Simulation summary

MoPt5 [P-62m], (10-10) surface, 16.6 Å film
functional: DFT-PBEsol
computed band gap: 0.0 eV